In5AlGa2N8 (space group Cm, #8) by PET-OMAD-S (machine-learned potential) → highest zone-centre vibration of the computed cell 671.0 cm⁻¹, energy of mixing from In5Al3N8 and In5Ga3N8 in the Cm structure 0.984 meV/atom
CdGeIn4O8 (space group R3m, #160) by PBEsol → shear modulus (Hill average) 34.55 GPa, Young's modulus (Hill average) 94.87 GPa, elastic constant C11 199.5 GPa, elastic constant C12 108.7 GPa, elastic constant C13 94.97 GPa
calcium zinc oxysulfide (space group P6_3mc, #186), -1.5% axial strain in the [11-20] direction by PBEsol (remark: without LO-TO splitting) → top optical phonon 608 cm⁻¹
Na2CdCl4 (space group Cmmm, #65) by GW (G0W0@HSE06) → theoretical smallest direct gap 6.943 eV